First-principles data

amorphous La50Pb39Hf11 oxide was studied in r²SCAN+rVV10 (remark: a learned potential made the glass), where its density equals 7.408 g/cm³, its Young's modulus equals 58.5 GPa, its mean coordination of the cations equals 5.28, its mean bond length equals 2.369 Å and its formation energy equals -2.85 eV/atom. Within r²SCAN+rVV10, a-Se-Ga (13 at.% Ga, balance Se) (remark: a learned potential made the glass) is found to have a density of 4.384 g/cm³, a Young's modulus of 16.3 GPa, a mean coordination of 2.36, a mean bond length of 2.388 Å and a formation energy of -0.123 eV/atom. Within r²SCAN with HSE06's shift, a-Se-Te-As (31 at.% Te and 13 at.% As, balance Se) (remark: a learned potential made the glass) is found to have a refractive index at 1550 nm of 3.565. a-S-Ge-As (25 at.% Ge and 20 at.% As, balance S) was studied in HSE06 (remark: a learned potential made the glass), where its computed gap without tail states equals 2.58 eV. Within r²SCAN, amorphous silicon aluminum lanthanum oxide (Si0.54Al0.24La0.22O1.77) (remark: a learned potential made the glass) is found to have a formation energy of -3.157 eV/atom. Within r²SCAN, amorphous zinc tungsten indium oxide (Zn0.74W0.2In0.06O1.43) (remark: a learned potential made the glass) is found to have a static dielectric constant of 13.7. Within r²SCAN with HSE06's shift, a-Hf22.3Zr13.8Si2.3O30.8N30.8 (remark: a learned potential made the glass) is found to have a computed Tauc gap of 3.26 eV and a refractive index at 633 nm of 2.491. a-Se-As-Si-Ge (24 at.% As, 13 at.% Si and 11.5 at.% Ge, balance Se) was studied in a learned potential, where its density equals 3.853 g/cm³, its number density equals 32.84 atoms/nm³ and its mean coordination equals 2.736. Within r²SCAN with HSE06's shift, a-Se-S-Ge (28 at.% S and 14 at.% Ge, balance Se) (remark: a learned potential made the glass) is found to have a refractive index at 1550 nm of 2.355. a-Si-B-Al-O (cation ratio Si:B:Al = 78:12:10) was studied in r²SCAN with HSE06's shift (remark: a learned potential made the glass), where its computed Tauc gap equals 7.69 eV and its refractive index at 633 nm equals 1.473. Within r²SCAN, a-Si24.2Al14.4Y2.5O29.5N29.5 (remark: a learned potential made the glass) is found to have a static dielectric constant of 9.11. amorphous silicon potassium magnesium oxide (Si0.61K0.3Mg0.09O1.46) was studied in r²SCAN with HSE06's shift (remark: a learned potential made the glass), where its computed Tauc gap equals 5.92 eV and its refractive index at 633 nm equals 1.487. a-Se-Ge-As (29 at.% Ge and 24 at.% As, balance Se) was studied in HSE06 (remark: a learned potential made the glass), where its computed gap without tail states equals 1.89 eV. Within r²SCAN with HSE06's shift, a-Sb-S-Ge (39 at.% S and 17 at.% Ge, balance Sb) (remark: a learned potential made the glass) is found to have a refractive index at 1550 nm of 4.039. Within r²SCAN, amorphous silicon boron sodium oxide (Si0.56B0.27Na0.17O1.61) (remark: a learned potential made the glass) is found to have a static dielectric constant of 4.38. Within r²SCAN, amorphous Ca-La-Ti alloy (25 at.% La and 20 at.% Ti, balance Ca) (remark: a learned potential made the glass) is found to have a density of 3.003 g/cm³, a mean coordination of 12.2, a mean bond length of 3.703 Å and a formation energy of 0.186 eV/atom. a-Si23.7Al6.7Y6.7O54.2N8.8 was studied in r²SCAN with HSE06's shift (remark: a learned potential made the glass), where its computed Tauc gap equals 5.59 eV and its refractive index at 633 nm equals 1.702. a-GeSi2Te4S3 was studied in r²SCAN+rVV10 (remark: a learned potential made the glass), where its density equals 3.817 g/cm³, its Young's modulus equals 16.0 GPa, its mean coordination equals 2.62, its mean bond length equals 2.412 Å and its formation energy equals -0.249 eV/atom. a-C-Si-O (10 at.% Si and 9 at.% O, balance C, mass density 2.781 g cm⁻³) was studied in r²SCAN+rVV10 (remark: a learned potential made the glass), where its Young's modulus equals 340 GPa, its mean coordination equals 3.26, its mean bond length equals 1.543 Å, its formation energy equals 0.128 eV/atom and its pressure equals 5.4 GPa. amorphous silicon aluminum boron yttrium oxide (Si0.63Al0.22B0.1Y0.05O1.815) was studied in r²SCAN with HSE06's shift (remark: a learned potential made the glass), where its computed Tauc gap equals 6.75 eV and its refractive index at 633 nm equals 1.487. amorphous Si61K30Na9 oxide was studied in r²SCAN+rVV10 (remark: a learned potential made the glass), where its density equals 2.284 g/cm³, its Young's modulus equals 38.8 GPa, its mean coordination of the cations equals 4.88, its mean bond length equals 2.205 Å and its formation energy equals -2.78 eV/atom. a-SiB2.778C6.222N1.111 (mass density 3.165 g cm⁻³) was studied in r²SCAN+rVV10 (remark: a learned potential made the glass), where its Young's modulus equals 502 GPa, its mean coordination equals 3.92, its mean bond length equals 1.621 Å, its formation energy equals 0.268 eV/atom and its pressure equals 18 GPa. Within r²SCAN+rVV10, a-Se-Sb-As (25 at.% Sb and 5 at.% As, balance Se) (remark: a learned potential made the glass) is found to have a density of 4.938 g/cm³, a Young's modulus of 16.9 GPa, a mean bond length of 2.564 Å and a formation energy of -0.0893 eV/atom. a-Si27B14.6O23.4N35 was studied in r²SCAN with HSE06's shift (remark: a learned potential made the glass), where its computed Tauc gap equals 4.58 eV and its refractive index at 633 nm equals 1.800. a-Si39.8O21.7N38.6 was studied in r²SCAN with HSE06's shift (remark: a learned potential made the glass), where its computed Tauc gap equals 5.12 eV and its refractive index at 633 nm equals 1.854. amorphous Zr-Au-Cu alloy (19 at.% Au and 10 at.% Cu, balance Zr) was studied in r²SCAN (remark: a learned potential made the glass), where its density equals 8.614 g/cm³, its mean coordination equals 12.3, its mean bond length equals 3.097 Å and its formation energy equals -0.182 eV/atom. Within r²SCAN with HSE06's shift, a-S-Ge-Sb (36 at.% Ge and 14 at.% Sb, balance S) (remark: a learned potential made the glass; this method failed a lab check: Tauc gap, between like materials) is found to have a computed Tauc gap of 0.919 eV. Within r²SCAN with HSE06's shift, amorphous B56La37Si7 oxide (remark: a learned potential made the glass) is found to have a refractive index at 633 nm of 1.750. Within r²SCAN, a-Se-Sb-Te (40 at.% Sb and 14 at.% Te, balance Se) (remark: a learned potential made the glass) is found to have a static dielectric constant of 34.2. amorphous Mg48Al35Ta17 oxide was studied in a learned potential, where its density equals 4.297 g/cm³, its number density equals 84.17 atoms/nm³ and its mean coordination of the cations equals 4.895. Within r²SCAN+rVV10, amorphous Hf64Lu36 oxide (remark: a learned potential made the glass) is found to have a density of 9.459 g/cm³, a Young's modulus of 139 GPa, a mean coordination of the cations of 6.43, a mean bond length of 2.163 Å and a formation energy of -3.75 eV/atom. amorphous Fe-B-Ta-C alloy (17 at.% B, 10 at.% Ta and 9 at.% C, balance Fe) was studied in r²SCAN (remark: a learned potential made the glass), where its density equals 8.777 g/cm³, its mean coordination equals 11.7, its mean bond length equals 2.482 Å and its formation energy equals 0.0547 eV/atom.